Computed values

With transition-state theory on rev-vdW-DF2//r2SCAN+rVV10 (no better than guessing on published processes), we obtain for the initial uptake of MoO2Cl2 after the inhibitor (dimethylamino)trimethylsilane (100 Pa; a full layer wherever it stays) on clean (110) surface of molybdenum in comparison with amorphous HfO$_{2}$ bearing 6.7 OH per square nanometer (precursor partial pressure 10 Pa) (remark: this method missed its lab check on sticking probabilities; first steps on ideal surfaces, not a film's selectivity; one patch of a glass that a learned potential made; this approach missed its lab check on selectivity; uptake on Mo(110) may be too high) a log10(R_Mo(110)/R_HfO$_{2}$) for uptake at 250 °C of 5.0.